hydroxylated monoclinic HfO2(-111), with 2.3 terminal OH and 2.3 bridging OH per nm², band of the Zn-O stretch of O bonded to two Hf and Zn (mixed with the motion of the slab's own bonds; 2 modes per cell) at the reacting site after the step O-H* + ZnEt2 → O-ZnEt* + C2H6, 1.3 nm² cell by r2SCAN+rVV10 (remark: the product may have lower forms; less sure, as it couples to atoms that were held) → participation of the named motion in the band 18 %
(101) surface of α-cristobalite SiO2 with 4.9 Q³ silanols/nm², band of the twist of CH2 bonded to C and Si (mixed with the rock of CH3 bonded to C; the higher in wavenumber of 2 such; one mode per cell) at the reacting site after the step O-H* + Si(nPr)Cl3 → O-Si(nPr)Cl2* + HCl, 1.6 nm² cell by r2SCAN+rVV10 (remark: the product may have lower forms) → participation of the named motion in the band 37 %
amorphous Si3N4 with 4.3 NH2 and 4.3 NH per nm², band of the rock of NH2 bonded to Si (the higher in wavenumber of 2 such; one mode per cell), 1.2 nm² cell by r2SCAN+rVV10 (remark: one small patch, and a learned potential made the glass) → participation of the named motion in the band 75 %
hydrogen-terminated silicon (111) with one hydrogen atom on every surface atom, band of the rock of CH3 bonded to C (mixed with the C-C stretch of CH3 bonded to C; rock of CH3 bonded to N; the lower in wavenumber of 2 such; 3 modes per cell) at the reacting site after the step Si-H* + Hf(NEtMe)4 → Si-Hf(NEtMe)3* + HNEtMe, 1.2 nm² cell by r2SCAN+rVV10 (remark: the product may have lower forms) → participation of the named motion in the band 22 %
hydroxylated alpha-Al2O3 (0001) carrying 15.3 × 10¹⁴ bridging OH/cm², band of the rock of CH3 bonded to N (mixed with the antisymmetric deformation of CH3 bonded to N; the highest in wavenumber of 3 such; one mode per cell) at the reacting site after the step O-H* + SiMe2(NMe2)2 → O-SiMe2(NMe2)* + HNMe2, 1.4 nm² cell by r2SCAN+rVV10 (remark: the product may have lower forms) → participation of the named motion in the band 63 %
AlN(0001), with NH2 on three in four of the top Al atoms and NH3 on the rest, band of the rock of NH3 bonded to Al (6 modes per cell), 1.0 nm² cell by r2SCAN+rVV10 (remark: the slab has an unscreened polarization field) → participation of the named motion in the band 75 %